Calculated properties

| Compound | Case | Method | Remark | Result |
|---|---|---|---|---|
| SrZrO3 (perovskite, 8 f.u. cell, 1 Na in place of Sr, 1 F in place of O) | lowest arrangement found, stress-free, space group Pm, pseudocubic axes a ≤ b ≤ c, single domain at 0 K and fixed strain | DFT (PBEsol) | the same calculation in r2SCAN+rVV10 missed its lab check; the cell is polar, so this may be a frozen ferroelectric's response; its force constants are noisier than usual | smallest eigenvalue of the static dielectric tensor 31.9; intermediate principal static dielectric constant 35.7; ε_static (largest eigenvalue) 38.7 |
| InN:Ge (P6_3mc, N_Ge = 8.9×10²⁰ cm⁻³, substitutional on 2.78% of the In sublattice) | periodic array of neutral dopants, at the undoped r2SCAN lattice, no spin-orbit coupling | LAK on r2SCAN geometries | not checked against measurements | EF − E_CBM of the pure host at equal electron concentration with a homogeneous compensating background charge 1.523 eV |